crystal, space group, system, functional, remark, result
Ag2F6Ir, P-31m, "point defect Hg_{Ag}, 1 out of 6", LDA, doubtful: it includes the strain energy of another functional's geometry, substitution energy E_sub -0.60 eV
Cu2ZrSTe2, C2/m, -, MACE-MPA-0 (machine-learned potential), without LO-TO splitting, highest optical phonon frequency at Γ 253 cm^-1
Au3Mg2Ti, P4/mmm, -, mBEEF, -, DOS near EF (about ±0.2 eV) 0.458 states/eV per atom; DOS spin polarization near EF 13.72 %; largest local spin magnetic moment μ_spin 0.966 μ_B
La3PtTe2, I4/mmm, "(100) surface, thickness t = 8.9 Å", HSE06, -, work function 3.02 eV
AgSnTe3Y, P21/m, -, HSE06, -, lattice parameter a 8.870 Å; unit-cell edge length b 4.330 Å; length of lattice vector c 9.779 Å; calculated density 6.362 g/cc; average nearest-neighbor distance 2.985 Å; β (conventional cell) 104.0 deg
Rh4Ni2In2BC, I4/mmm, -, HSE03, -, mean atomic volume 12.9 Å^3/atom
F6Ni2Sr, P-31m, -, optPBE-vdW, -, net magnetization 0.44 μ_B/atom
Pb3O4, P21/c, -, rev-vdW-DF2, doubtful, orientationally averaged effective hole mass (harmonic average) 2.850 m0